Calculated properties

Formula & Symmetry & Case & Theory & Shortest bond length of F at the dislocation core in the +1 charge state [Å] & Loewdin partial charge of the fluorine atom at the dislocation core, for overall defect charge +1 [e] & Distance of the lowest-energy site from the dislocation core centre, charge state +1 [Å] & Voronoi excess volume, before segregation, of its most favourable core site at charge +1 [%] \\
\hline
cubic carborundum (SiC) & F$\bar{4}$3m, no. 216 & F interstitial at the Si-core 30° Shockley partial dislocation, Burgers vector 1/6⟨112⟩, line along ⟨110⟩, glide plane (111), core structure: glide set, with its core atoms paired along the line, one defect per 12.3 Å of line & r2SCAN & 1.67 & -0.41 & 0.4 & 5.6 \\